First-principles data

r2SCAN+rVV10 predicts that the perovskite phase of LaGaO3 (Pnma, fully optimized at zero pressure) (remark: not checked against measurements) has a ⟨La–X⟩ bond length of 2.592 Å, an effective coordination number of La of 8.6, a ⟨Ga–X⟩ bond length of 1.977 Å and an effective coordination number of Ga of 6.
r2SCAN+rVV10 predicts that a perovskite (SrTiO3)_4 cell with La occupying 2 of the Sr positions and 1 more left vacant (lowest arrangement found, stress-free, space group Amm2) (remark: not checked against measurements) has a ⟨La–X⟩ bond length of 2.639 Å, a shortest La bond length of 2.524 Å, an effective coordination number of La of 10.9, a greatest distance of any La atom from its ideal site of 0.06 Å, a ⟨Sr–X⟩ bond length of 2.731 Å and a shortest Sr bond length of 2.584 Å.
r2SCAN+rVV10 gives the perovskite phase of LaAlO3 (coherently strained (110) film, biaxial ε_∥ = 0%, R-3c symmetry) (remark: not checked against measurements; its symmetry isn't settled) a ⟨La–X⟩ bond length of 2.649 Å, a shortest La bond length of 2.525 Å, an effective coordination number of La of 11.4, a greatest distance of any La atom from its ideal site of 0.00 Å, a ⟨Al–X⟩ bond length of 1.896 Å and a shortest Al bond length of 1.896 Å.
r2SCAN+rVV10 gives anatase TiO2 with 2 La for Ti and 1 O vacancy in 12 formula units (lowest arrangement found, stress-free, space group P1) (remark: not checked against measurements; the anatase cell is partly reconstructed) a ⟨La–X⟩ bond length of 2.440 Å, an effective coordination number of La of 6.2, a ⟨Ti–X⟩ bond length of 1.909 Å and an effective coordination number of Ti of 5.1.
r2SCAN+rVV10 predicts that a perovskite (CaTiO3)_8 cell with La occupying 2 of the Ca positions and 1 more left vacant (most stable configuration found, fully relaxed cell, orthorhombic Pmm2) (remark: not checked against measurements) has a ⟨La–X⟩ bond length of 2.589 Å, a shortest La bond length of 2.503 Å, an effective coordination number of La of 10.1, a greatest distance of any La atom from its ideal site of 0.22 Å, a ⟨Ca–X⟩ bond length of 2.462 Å and a shortest Ca bond length of 2.309 Å.
r2SCAN+rVV10 predicts that 4H hexagonal LaYbO3 (stress-free, space group P31c) (remark: not checked against measurements; the 4H hexagonal cell is probably only metastable; the 4H hexagonal cell's phonons weren't tested) has a ⟨La–X⟩ bond length of 2.449 Å, an effective coordination number of La of 5.5, a ⟨Yb–X⟩ bond length of 2.204 Å and an effective coordination number of Yb of 5.8.
r2SCAN+rVV10 gives the perovskite phase of LaScO3 (coherently strained (001) film, biaxial ε_∥ = -3%, P21/m symmetry) (remark: not checked against measurements) a ⟨La–X⟩ bond length of 2.498 Å, a shortest La bond length of 2.347 Å, an effective coordination number of La of 6.7, a greatest distance of any La atom from its ideal site of 0.26 Å, a ⟨Sc–X⟩ bond length of 2.070 Å and a shortest Sc bond length of 2.037 Å.